First-principles data

## (001) germanium with a nitrided GeO2 dielectric, Ge atom (bonded to 1 F at 1.75 Å and 3 Ge at 2.40 to 2.44 Å; bonded to the added F; 1.1 Å into the Ge from the interface) at a Ge dangling bond (backed by three Ge) with added F (charge 0; 0.7 Å into the Ge from the interface) in a stack
HSE results
remark: one small model of the interface
intrinsic-atomic-orbital (IAO) charge of Ge (ground state): 0.49 e